DFT results

melt-quenched amorphous InGaZnO4 (quench rate 3 K/ps), Zn atom (neighbours O at 1.91, 1.92 and 1.96 Å; nearest metal In at 2.81 Å; 2.18 Å from the defect) at an O vacancy (charge +1; the missing O was bonded to 1 In, 1 Ga and 1 Zn; nearest metals In at 1.8 Å, Ga at 2.2 Å, Zn at 2.2 Å, Zn at 2.8 Å and Ga at 3.0 Å) by LAK on r²SCAN geometries (remark: a learned potential made the glass; it may ionize in a larger cell; this form is never the stable one in HSE06) => N_s↑ − N_s↓ in the atom's PAW sphere 0.029 electrons, p component of the local spin magnetization in the PAW sphere 0.033 electrons, l = 2 spin population in the atom's PAW augmentation sphere 0.012 electrons